Calculated properties

Zn substituting for Hg (Zn_Hg) in Pd5HgP [P4/mmm] (1 in 4) was studied in LDA (remark: doubtful: it includes the strain energy of another functional's geometry), where its substitution energy equals -0.4 eV. Within LMBJ, a neutral Cu vacancy in CuInAl4O8 [F-43m] (56-atom cell) is found to have a total magnetic moment per cell of 1 Bohr magnetons and a maximum spin magnetic moment on a single atom of 0.313 Bohr magnetons. Within MS1, Bi substituting for Hf (Bi_Hf) (site 2 of 3) in Hf3ZrS5Se3 [P3m1] (1 in 9) (remark: doubtful: it includes the strain energy of another functional's geometry) is found to have a substitution energy of 5.0 eV. Within PBEsol+D3(BJ), RbAgBr3 [I4/m] is found to have an electronic DOS in a window of about ±0.4 eV centered on the Fermi energy of 0.262 states/eV per atom. Gd substituting for In (Gd_In) in B1 InSe (1 in 16) was studied in SevenNet-l3i5 (machine-learned potential), where its substitution energy equals -3.1 eV. Cu substituting for Cd (site 2 of 2) in MgHgCdTe3 [P3m1] (16.7% Cu) was studied in PBEsol, where its calculated E_gap (HOMO-LUMO) equals 0.000 eV. Within PBEsol, a neutral interstitial B atom (B_i) in TaNb6C3N4 [Cm] (42-atom cell, from the pure elements) is found to have a formation enthalpy of -2.0 eV. Within PET-OMat-S (machine-learned potential), Zr2Sc16As6P9S3 [P1] (close pair) (remark: doubtful: the cells may differ in a second way, such as a distortion that only some of them made, so their differences needn't come from the stated change) is found to have a pair binding energy (negative = bound) of -0.190 eV. Y3Al [Pm-3m] was studied in r²SCAN, where its electronic DOS in a window of about ±0.2 eV centered on the Fermi energy equals 1.170 states/eV per atom and its average electron speed at the Fermi level equals 3.154 10⁵ m/s. Within vdW-DF, Pb substituting for As (Pb_As) (5-fold site) in LaAs5 [P21/m] (1 in 30) is found to have a calculated E_gap (HOMO-LUMO) of 0.000 eV. Within HSE06, the (10-11) surface of Cu4Al [P-3m1] (9.0 Å film) is found to have a calculated E_g of 0.0 eV. A neutral Hf vacancy (V_Hf) (3-fold site) in Hf2Ti6C5 [Cm] (26-atom cell) was studied in HSE06, where its electronic DOS in a window of about ±0.4 eV centered on the Fermi energy equals 0.392 states/eV per atom. SrV2O6 [C2/c] was studied in vdW-DF2, where its conduction-band effective mass equals 2.54 m_e. Within r²SCAN, the (001) surface of HfTa4C5 [I4/m] (8.9 Å film) is found to have a specific surface energy of 1.7 J/m². Within PBEsol, Ba3Cu2O6(101) [I4/mmm] (7.7 Å film) is found to have a nearest-neighbor distance averaged over all atoms of 2.108 Å, a height difference between the highest and lowest nuclei in the film of 7.022 Å and a minimum interatomic distance of 1.826 Å. Ti4AlC2S [P-6m2] was studied in LDA, where its electronic DOS in a window of about ±0.2 eV centered on the Fermi energy equals 0.292 states/eV per atom. A neutral C interstitial in HfTa5C6 [C2/m] (36-atom cell, from the pure elements) was studied in SevenNet-l3i5 (machine-learned potential), where its formation enthalpy equals 4.8 eV. Zr3VN4 [Pm-3m] was studied in r²SCAN (remark: not the ground state), where its atomic volume equals 12 A^3/atom. Cu substituting for Pd (next to 6 Co, 2 Ni and 4 Pd) in Co7Pd3Ni2 [Amm2] (1 in 9) was studied in r²SCAN, where its electronic DOS in a window of about ±0.4 eV centered on the Fermi energy equals 0.889 states/eV per atom, its spin polarization near E_F equals -68.90 %, its total magnetic moment per cell equals 45.98 Bohr magnetons and its maximum spin magnetic moment on a single atom equals 2.018 Bohr magnetons. B substituting for N (B_N) in Nb2CN [Cmc21] (1 in 8) was studied in r2SCAN-L, where its electronic DOS in a window of about ±0.4 eV centered on the Fermi energy equals 0.616 states/eV per atom. Within v2-sregTM, Nb2Cu(101) [I4/mcm] (7.6 Å film) is found to have a calculated E_g of 0.0 eV. Within MACE-MPA-0 (machine-learned potential), the (11-20) surface of TiIrGe [P-6m2] (4.2 Å film) is found to have a specific surface energy of 1.6 J/m². LaPd2SbP(100) [P4/nmm] (8.9 Å film) was studied in r²SCAN, where its work function φ equals 4.1 eV. Within rVV10, a neutral interstitial O atom (O_i) in Ge3Sb2Se3Te3 [P1] (33-atom cell) is found to have a greatest distance moved by any host atom of 1.014 Å.